DFT results

PBEsol run on ordered Sn0.5Ge0.25Si0.25 (space group No. 24) finished: Voigt–Reuss–Hill shear modulus = 33.18 GPa, Young's modulus E in the Hill approximation = 83.20 GPa, Hill-averaged Poisson ratio = 0.254, Vickers hardness (empirical model) = 5.011 GPa
Stillinger-Weber (force field) run on Cd2Hg8Se3STe6 (space group No. 6) finished: Voigt–Reuss–Hill shear modulus = 17.20 GPa, Young's modulus E in the Hill approximation = 45.97 GPa, Γ-point frequency of the computational cell's topmost phonon branch = 315.1 cm^-1, enthalpy of mixing ΔH_mix from the R3m end members CdHg4Se2Te3 and CdHg4S2Te3 = 0.075 meV/atom, Hill-averaged Poisson ratio = 0.337, longitudinal sound velocity v_l (polycrystalline) = 3.020 km/s